Calculated properties

We ran GW (G0W0 from HSE06) on Xe [Im-3m] (external pressure of 1.5 GPa) and found that its computed band gap is 9.46 eV. Experiment gives Xe (solid) at ambient pressure a band gap of 9.3 eV (at normal density). When ordered Zr1.5Ti1.5Sn [P-6m2] is calculated with r²SCAN-L, the energy of formation is -0.26 eV/atom. When MgPbSSe [R3m] (ε_[0001] = -2.4%, uniaxial) is calculated with PBEsol, the energy relative to the unstrained cell is 3.036 meV/atom and the uniaxial stress, positive in tension is -1.700 GPa. When C10H14O4Pt [P-1] (-2.4% biaxial strain in (001), no Poisson relaxation) is calculated with HSE06+D3, the computed smallest direct gap is 3.694 eV, the energy relative to the unstrained cell is 1.951 meV/atom and the mean in-plane stress, positive in tension is -0.972 GPa. We ran PBEsol+DMFT on Ti4PbC2Se [P-6m2] and found that its computed band gap is 0.00 eV. We ran HSE06 on Zn7S5SeTe [R3m] (+1.5% axial strain along [0001] at fixed cross-section) and found that its mean distance to the nearest neighbour is 2.394 Å, its shortest distance from S to its first shell of neighbours is 2.353 Å and its longest distance from S to its first shell of neighbours is 2.397 Å. We ran MS-PBEl on Mn2Co5Pt [P4mm] and found that its density of states within about 0.2 eV of the Fermi level is 0.818 states/eV per atom, its spin polarisation near the Fermi level is -50.00 % and its largest spin moment on one atom is 3.575 μB. We ran OFR2 on ordered Hf0.2Zr0.8Zn [P4/mmm] (ε_[100] = +1.6%, uniaxial) and found that its density of states within about 0.2 eV of the Fermi level is 0.283 states/eV per atom. When PbGe4SiN8 [I-4] (ε_[001] = -1.6%, uniaxial) is calculated with PET-OMat-S (machine-learned potential), the volume is 12.2 Å³/atom. When Fe3PdNi12 [P4/mmm] is calculated with PET-OMat-S (machine-learned potential) (remark: without LO-TO splitting), the top optical phonon is 279 cm-1. When C4H9NO2Se [P-1] (external pressure of 1.5 GPa) is calculated with r²SCAN+D3(BJ), the volume is 8.3 Å³/atom. When ZrNi7 [P-6m2] is calculated with EAM (force field), the elastic constant C44 is 45.61 GPa, the Poisson's ratio (Hill average) is 0.329, the longitudinal speed of sound in a polycrystal is 5.233 km/s, the transverse speed of sound in a polycrystal is 2.641 km/s and the elastic Debye temperature is 386.9 K. When higher manganese silicide Mn4Si7 (ε_[001] = +1.6%, uniaxial) is calculated with r2SCAN, the mean transverse strain is -0.299 %. We ran PET-OMat-S (machine-learned potential) on Sc3Cu [Pm-3m] and found that its volume is 20.6 Å³/atom. We ran TM on YRh2B2C [I4/mmm] (external pressure of 20 GPa) and found that its density of states within about 0.2 eV of the Fermi level is 0.312 states/eV per atom. When Mn5FePt2Ni8 [P-1] (biaxially strained by -3% in the (001) plane) is calculated with PBEsol (remark: doubtful), the volume is 11.2 Å³/atom. When Hf2Nb2CN [P3m1] is calculated with PBEsol, the energy of formation is -0.90 eV/atom. We ran vdW-DF2 on Hf2TiIrO8 [C2/m] (remark: doubtful: it includes the strain energy of another functional's geometry) and found that its energy of formation is -3.02 eV/atom. When Pb7Se3Te4 [R-3m] (R-3m ordering, 43% unlike pairs) is calculated with MACE-MPA-0 (machine-learned potential), the energy of formation is -0.49 eV/atom. We ran r2SCAN on CsRbCu2SSe [Amm2] and found that its volume is 33.7 Å³/atom. When CoPt4 [I4/mmm] is calculated with PBEsol, the volume is 14.2 Å³/atom. When Cu3SeF8 [C222] is calculated with PBEsol, the computed band gap is 0.00 eV. We ran BEEF-vdW on MoSnS2Te2 [P-3m1] and found that its energy of formation is -0.19 eV/atom. We ran HSE06 on Y2PtZn [P4/mmm] and found that its density of states within about 0.2 eV of the Fermi level is 0.470 states/eV per atom, its mean Fermi velocity is 5.487 10⁵ m/s, its shear modulus (Hill average) is 40.74 GPa, its Young's modulus (Hill average) is 105.4 GPa, its elastic constant C11 is 142.5 GPa and its elastic constant C12 is 61.06 GPa.